Calculated properties

Task: estimate the GGA-PBE result for the WC-type molybdenum monophosphide(11-20) surface (11.4 Å thick).
Answer: average nearest-neighbor distance ⟨d<sub>NN</sub>⟩ 2.431 Å, film thickness (nucleus to nucleus) 10.03 Å and closest atom–atom distance 2.376 Å

Q: What does GGA-PBEsol give for the (001) surface of Co (space group Fm-3m) (8.8 Å film)?
A: The average nearest-neighbor distance ⟨d<sub>NN</sub>⟩ is 2.415 Å, the film thickness (nucleus to nucleus) is 6.831 Å and the closest atom–atom distance is 2.406 Å.

Q: What does GGA-PBEsol give for the (010) surface of PtPdGe2 (space group Pmc21) (6.1 Å film)?
A: The average nearest-neighbor distance ⟨d<sub>NN</sub>⟩ is 2.447 Å, the film thickness (nucleus to nucleus) is 4.720 Å and the closest atom–atom distance is 2.408 Å.

Task: estimate the GGA-PBEsol result for the Heusler InMnNi<sub>2</sub>(110) surface (8.4 Å thick).
Answer: average nearest-neighbor distance ⟨d<sub>NN</sub>⟩ 2.493 Å, film thickness (nucleus to nucleus) 6.967 Å and closest atom–atom distance 2.444 Å

Q: What does r²SCAN give for the (100) surface of Ag2InGaSe4 (space group I-4) (6.0 Å film)?
A: The average nearest-neighbor distance ⟨d<sub>NN</sub>⟩ is 2.431 Å, the film thickness (nucleus to nucleus) is 6.149 Å and the closest atom–atom distance is 2.277 Å.

Q: What does rVV10 give for an isolated sheet of alpha-germanium(II) sulfide (4-layer slab)?
A: The average nearest-neighbor distance ⟨d<sub>NN</sub>⟩ is 2.477 Å, the z<sub>max</sub> − z<sub>min</sub> of the atomic positions is 18.80 Å and the mean spacing of neighbouring layers is 5.387 Å.

Task: estimate the GGA-PBEsol result for a (100) slab of SiO<sub>2</sub> (silicon(IV) oxide) (ca. 10 Å thick, outermost oxygen exchanged for selenium).
Answer: average nearest-neighbor distance ⟨d<sub>NN</sub>⟩ 1.855 Å, z<sub>max</sub> − z<sub>min</sub> of the atomic positions 11.78 Å and first-neighbor distance from a substitutional site to the film's host atoms 2.363 Å

Task: estimate the GGA-PBE result for the (100) surface of Ga5As3Sb2 (space group C2) (14.1 Å film).
Answer: average nearest-neighbor distance ⟨d<sub>NN</sub>⟩ 2.552 Å, film thickness (nucleus to nucleus) 13.35 Å and closest atom–atom distance 2.474 Å